clean TiN(100) slab, surface Ti atom (bonded to 5 N, and to C of the adsorbate; 0.1 Å below the adsorbate-free surface's top heavy atom) beside intact adsorbed GaEt3, surface coverage 0.86 nm⁻² by PBEsol ΔSCF on r2SCAN+rVV10 geometries (remark: its lab check passed, but had no case like this) → Ti 2p3/2 BE shift from the substrate signal 0.06 eV
α-Ge, complex of a substitutional Al dopant and a substitutional P dopant, at the measured lattice, charge 0, atom: Ge with 3 Ge at 2.44 to 2.45 Å and 1 Al at 2.45 Å, 2.5 Å from the defect by DFT-r2SCAN → ground-state q_Bader(Ge) -0.48 e, Ge Bader charge variation ΔQ with respect to the perfect lattice -0.48 e
gaseous trimethylgallium (GaMe3), C atom (bonded to 3 H and Ga; one of 3 alike), free molecule by RPBE ΔSCF on r2SCAN+rVV10 geometries (remark: its lab check passed, but lacked some of these elements) → C 1s XPS binding energy on the vacuum scale with single-line experimental calibration 289.56 eV, C 1s XPS peak shift in binding energy, referenced to C with 4 bonded H neighbours in CH4 vapour -1.28 eV
Si2H6 on an otherwise clean Pt(111) surface, coverage 0.94 per nm², reacted: split into 2 × SiH (on Pt) and 4 × H (on Pt), 4 Si-H and 1 Si-Si bonds opened by r2SCAN+rVV10 (remark: some Bader basins are ill defined) → net Bader charge of the original adsorbate species 3.06 e
H–N bond scission of NH* to H* + N* over the Al termination of RuAl(100) by RPBE//rev-vdW-DF2 → activation energy from the adsorbed reactant 1.72 eV
freestanding (101)-oriented tetragonal ZrO2 (P42/nmc) thin film with a thickness of 3 cation layers, indices based on a 3.6 × 3.6 × 5.2 Å unit cell, F substituted for 4 O per 45 Å² on each face, 2 F per O removed by LDA on r2SCAN+rVV10 geometries (remark: not checked against measurements; it may have no barrier to the lower form; only metastable) → surface energy σ (mean of both faces, relative to the crystal and free HF and H2O at 0 K) -0.90 J/m², formation energy relative to bulk monoclinic P21/c and gas-phase HF and H2O at 0 K -369.4 meV per cation, formation energy of the F-substituted slab from the clean slab and HF with loss of H2O, per O replaced by 2 F (negative if favourable) -1.634 eV, absolute vacuum-level difference between the two surfaces 0.00 eV
bare Ru(0001), HfCl4 adsorbed on a full inhibitor layer of methanethiol (bound by MeSH → CH3S* + ½ H2; 6.3 per nm²), less one molecule per cell,, 1.57 nm² cell by optB88-vdW//r2SCAN+rVV10 (remark: not checked against measurements) → non-dissociative adsorption energy (negative if bound) -1.56 eV
gas-phase dissociative electron attachment e⁻ + ZrEtCl2 → ZrEtCl + Cl⁻ by ωB97M-V//ωB97X-D3(BJ) (remark: not checked against measurements; a ground state's spin is unsure) → thermodynamic energy threshold E_thr at 0 K 1.81 eV
α-cristobalite SiO2(101) with 4.9 single silanols per nm², gain peak (mostly the rock of CH3 bonded to N) in the infrared difference spectrum (after less before, reacting groups only, field normal to the surface, 20 cm-1 line width) of the step O-H* + SiMe2(NMe2)2 → O-SiMe2(NMe2)* + HNMe2, 1.6 nm² cell by r2SCAN+rVV10 (remark: such values missed their lab check in r2SCAN+rVV10; the product may have lower forms) → wave number (harmonic) 1181 cm⁻¹
Si0.5Ge0.5(100)-(2×1) slab with every dimer atom bonded to a single H, etch step (*Ge)2SiH2 + H(g) → (*Ge)SiH3 + *Ge• (H• breaking the Si-Ge back bond, from the Si side; once the site has reacted with 1 H2), Si site with initial d(Si–H) = 1.49, 1.49 Å and d(Si–Ge) = 2.38, 2.38 Å, 1.22 nm² supercell by HSE06-D3(BJ)//r2SCAN+rVV10 (remark: not checked against measurements; one random arrangement of the alloy) → energy of the product relative to the separated reactants -1.16 eV
amorphous SiC:H dielectric whose H atomic fraction is 42% (represented by Si40C44H60), one H2O molecule, most favorable site in one cell, center to nearest glass atom 2.52 Å before insertion, shortest contact after insertion 1.72 Å for H–H by PBE0-D3(BJ) on r2SCAN+rVV10 geometries (remark: not checked against measurements; the glass is a bond-switching model) → solution energy E_sol (gas-phase reference, negative = bound) -0.38 eV
amorphous Al2O3 with 7.2 OH per nm², MoO2Cl2 adsorbed on a full inhibitor layer of (dimethylamino)trimethylsilane (bound by SiMe3(NMe2) + H* → SiC3H9* + C2H7N; 2.7 per nm²), 1.11 nm² cell by transition-state theory on ωB97M-V//r2SCAN+rVV10 (remark: not checked against measurements; one patch of a glass that a learned potential made; the slab has a lower form; with estimated vibrations) → Arrhenius activation energy for molecular desorption (400 °C) 0.55 eV, log10(k_des/s⁻¹) for molecular desorption at 250 °C 11.1, log10(k_des/s⁻¹) for molecular desorption at 400 °C 12.3, log10(k_des/s⁻¹) for molecular desorption at 550 °C 13.0
wurtzite AlN, N self-interstitial, q = -2, S = 1/2, approximate Cs symmetry by DFT-HSE06 (remark: this charge is never the stable one) → total spin population on the Al atoms 0.07 electrons, total spin population on the N atoms 0.93 electrons
[Sr(C4H4O6)(H2O)7] dissolved in water, capped square antiprismatic, singlet, ligand bound by 2 carboxyl O, protonated at alcohol O ×2; ligand, in any protonation state: L-tartrate by B3LYP-D4/C-PCM with no outer waters → highest harmonic frequency 3848 cm⁻¹
Si2N2O on (001) silicon, O atom (bonded to 2 Si at 1.64 Å with an angle of 131°; 0.6 Å into the amorphous Si2N2O from the interface) in a stack by DFT-HSE06 (remark: one small model of the interface) → IAO-derived net atomic charge q(O) in the ground state -0.89 e
zinc-blende InAs (F-43m), Te dopant on an As site, BTE-RTA, T = 300 K, q = +1, n_def = 1e20 cm⁻³, carrier-phonon scattering not included by PBEsol (partly with r2SCAN force constants) + T-matrix and Boltzmann transport (remark: the same calculation in r2SCAN missed its lab check on dopants that give free carriers; the defect's scattering is probably a little low; the host's gap nearly or wholly closes in this functional) → phonon frequency f_50 at 50% of the accumulated κ_ph 0.93 THz, phonon mean free path (MFP) at which cumulative κ reaches 50% of the total 310 nm
clean Si(001)-2×1, with its top layer of Ge, reaction Te (adatom) + Ge (top layer) → Te (top layer) + Ge (adatom) (incorporation of an adatom), 2.36 nm² cell by RPBE//r2SCAN+rVV10 (remark: not checked against measurements; includes a rearrangement of the surface) → incorporation energy (negative if favourable) -0.33 eV
gaseous AlH(NHtBu)⁺, singlet, cation of: (tert-butylamido)hydridoaluminium by ωB97X-D3(BJ) → Hirshfeld atomic charge of Al 0.79 e, q_Hirshfeld(terminal H on central Al) -0.07 e, Hirshfeld charge on the tert-butylamido ligand 0.28 e
Al(N(CH3)2)F/CoAl(110) (Al/Co termination) by optB88-vdW//rev-vdW-DF2 (remark: the same calculation in rev-vdW-DF2 missed its lab check) → formation energy w.r.t. Al(s) + CH4(g) + NH3(g) + HF(g) + H2(g) -1.99 eV
the aqueous oxidation of the Ge-Si bond of Ge(SiH3)(OH)2-SiH3 (a cluster model of SiGe) by H2O2, 2 further explicit waters, etchant at 1 mol/L, multistep oxidation by ωB97M-V/C-PCM//B3LYP-D4 (remark: this method missed its lab check; the change with temperature is unreliable; ωB97M-V's barriers for Ge and SiGe are far above those from measured etch rates) → log10 of the Eyring rate constant per bond (s⁻¹) at 80 °C and 1 M etchant -1.5
Si–Si bond-breaking reaction in H2O solution between HF and an edge SiHF-Si unit of the H-saturated Si10 cage representing a silicon (100) facet, 3 extra explicit H2O, [etchant] = 1 M, associative pathway by ωB97M-V/SMD//B3LYP-D4 (remark: this method missed its lab check) → E_el(product complex) − E_el(separated reactants) -109.1 kJ/mol
wurtzite-structure AlN containing 8.33 at.% magnesium and 8.33 at.% zirconium relative to total cations, (0001) film, ε_xx = ε_yy = -3%, single SQS cell (Al40Mg4Zr4N48), single ferroelectric domain by DFT-r2SCAN (remark: not checked against measurements) → piezoelectric tensor element e33 1.25 C m⁻², piezoelectric tensor element e31 -0.81 C m⁻², piezoelectric tensor element e15 -0.56 C m⁻², piezoelectric modulus e31,f of a laterally clamped film -1.20 C m⁻²
parallel bilayer of H-MoTe2 midway between AbA BcB and AbA CaC stacking, anion sites in capitals, lowest plane first, at a biaxial strain of +4% by DFT (LDA) (remark: not checked against measurements) → ΔE_tot w.r.t. AbA BcB stacking 33.90 meV per unit cell, distance from the top atomic plane of the lower layer to the bottom atomic plane of the upper layer 3.394 Å
pristine (110) facet of W, ordered monolayer of the phosphonic acid C12H27O3P (R-PO(OH)2 → RPO3H* + ½ H2, R = dodecyl) by optB88-vdW on rev-vdW-DF2 geometries (remark: this kind of calculation missed its lab check) → grafting density giving the lowest per-molecule energy (of 3.54, 4.04 and 4.72) 4.72 molecules/nm²